Calculated properties

Task: estimate the MACE-MPA-0 (machine-learned potential) result for rhombohedral InScO3 [R3c] (remark: without LO-TO splitting).
Answer: top zone-centre optical mode 606 cm⁻¹

Task: estimate the PET-OMat-S+D3(BJ) (machine-learned potential) result for monoclinic Bi2Sb2SeTe5 [P2/m] (remark: without LO-TO splitting).
Answer: top zone-centre optical mode 160 cm⁻¹

Q: What does PET-OMat-S (machine-learned potential) give for orthorhombic ZrTiSi2 [Pmn21] (remark: without LO-TO splitting)?
A: The top zone-centre optical mode is 410 cm⁻¹.

Task: estimate the PET-OMAD-S (machine-learned potential) result for TaNbC [P3m1] (remark: without LO-TO splitting).
Answer: top zone-centre optical mode 647 cm⁻¹

Q: What does PET-MAD-S 1.6 (machine-learned potential) give for trigonal NbMoN2 [P3m1] (remark: without LO-TO splitting)?
A: The top zone-centre optical mode is 584 cm⁻¹.

Task: estimate the SevenNet-0 (machine-learned potential) result for Nb2Cr2CN [P4mm] (remark: without LO-TO splitting).
Answer: top zone-centre optical mode 588 cm⁻¹

Task: estimate the GGA-PBEsol result for monoclinic Ga5P2As3 [Cm] (remark: without LO-TO splitting).
Answer: top zone-centre optical mode 362 cm⁻¹

Task: estimate the GGA-PBE result for β-Sn3N4 [P63/m] (remark: without LO-TO splitting).
Answer: top zone-centre optical mode 736 cm⁻¹

Task: estimate the MACE-MPA-0 (machine-learned potential) result for hexagonal AlVC2 [P63mc] (remark: without LO-TO splitting).
Answer: top zone-centre optical mode 654 cm⁻¹

Task: estimate the PBEsol+D3 result for tetragonal Li4NF [I41/a] (remark: without LO-TO splitting).
Answer: top zone-centre optical mode 665 cm⁻¹

Task: estimate the MACE-MPA-0 (machine-learned potential) result for monoclinic YNbO4 [P21] (remark: without LO-TO splitting).
Answer: top zone-centre optical mode 721 cm⁻¹
When YNbO4 (M fergusonite (monoclinic), C2/c) is measured, the highest zone-centre phonon is 815 cm⁻¹ (powder, Raman-active modes only, Raman spectroscopy).

Task: estimate the PET-MAD-S 1.6 (machine-learned potential) result for trigonal InAl2P2As [P3m1] (remark: without LO-TO splitting).
Answer: top zone-centre optical mode 434 cm⁻¹

Q: What does SevenNet-0 (machine-learned potential) give for Ga5PAs2Sb2 [R3m] (remark: without LO-TO splitting)?
A: The top zone-centre optical mode is 338 cm⁻¹.

Task: estimate the SevenNet-l3i5 (machine-learned potential) result for LaAgF4 [R-3m] (remark: without LO-TO splitting).
Answer: top zone-centre optical mode 397 cm⁻¹

Task: estimate the PET-OMat-S (machine-learned potential) result for monoclinic Ni3In2Sb2 [C2/m] (remark: without LO-TO splitting).
Answer: top zone-centre optical mode 220 cm⁻¹

Q: What does PET-OMat-S (machine-learned potential) give for NaLiGaH2 [I4mm] (remark: without LO-TO splitting)?
A: The top zone-centre optical mode is 1138 cm⁻¹.

Q: What does GGA-PBE give for orthorhombic Ti3CoPd2Ge3 [Amm2] (remark: without LO-TO splitting)?
A: The top zone-centre optical mode is 275 cm⁻¹.

Q: What does MACE-MPA-0 (machine-learned potential) give for tetragonal Ga3SbS4 [I4/mmm] (remark: without LO-TO splitting)?
A: The top zone-centre optical mode is 209 cm⁻¹.

Q: What does PBE+D3(BJ) give for monoclinic In4TeSe2S [Pm] (remark: without LO-TO splitting)?
A: The top zone-centre optical mode is 272 cm⁻¹.

Q: What does GGA-PBEsol give for tetragonal MgTaNbO6 [P-421m] (remark: without LO-TO splitting)?
A: The top zone-centre optical mode is 870 cm⁻¹.

Q: What does MACE-MPA-0 (machine-learned potential) give for Au4Ag [R-3m] (remark: without LO-TO splitting)?
A: The top zone-centre optical mode is 141 cm⁻¹.

Task: estimate the PET-OMat-S+D3(BJ) (machine-learned potential) result for rhombohedral In2Ga2AlP5 [R3m] (remark: without LO-TO splitting).
Answer: top zone-centre optical mode 445 cm⁻¹

Q: What does PET-OMAD-S (machine-learned potential) give for orthorhombic TaNbP2 [Pmm2] (remark: without LO-TO splitting)?
A: The top zone-centre optical mode is 387 cm⁻¹.

Q: What does GGA-PBE give for orthorhombic LaSeBr [Pnma] (remark: without LO-TO splitting)?
A: The top zone-centre optical mode is 165 cm⁻¹.

Task: estimate the PET-OMAD-S (machine-learned potential) result for monoclinic TaNbC2 [C2/m] (remark: without LO-TO splitting).
Answer: top zone-centre optical mode 688 cm⁻¹

Task: estimate the GGA-PBE result for tetragonal TaRuN [P4/nmm] (remark: without LO-TO splitting).
Answer: top zone-centre optical mode 551 cm⁻¹

Q: What does PET-MAD-S 1.6 (machine-learned potential) give for Ga5PAs4 [R3m] (remark: without LO-TO splitting)?
A: The top zone-centre optical mode is 356 cm⁻¹.

Task: estimate the GGA-PBEsol result for ScCu3In2O6 [C2/m] (remark: without LO-TO splitting).
Answer: top zone-centre optical mode 665 cm⁻¹

Q: What does PET-OMat-S (machine-learned potential) give for rhombohedral Mo3Ru3Co [R3m] (remark: without LO-TO splitting)?
A: The top zone-centre optical mode is 218 cm⁻¹.

Task: estimate the PET-OMat-S (machine-learned potential) result for RhCo [P63/mmc] (remark: without LO-TO splitting).
Answer: top zone-centre optical mode 248 cm⁻¹

Task: estimate the MACE-MPA-0 (machine-learned potential) result for monoclinic InCu3O2 [P2] (remark: without LO-TO splitting).
Answer: top zone-centre optical mode 619 cm⁻¹

Task: estimate the LDA result for ScSbSeTe2 [R3m] (remark: without LO-TO splitting).
Answer: top zone-centre optical mode 254 cm⁻¹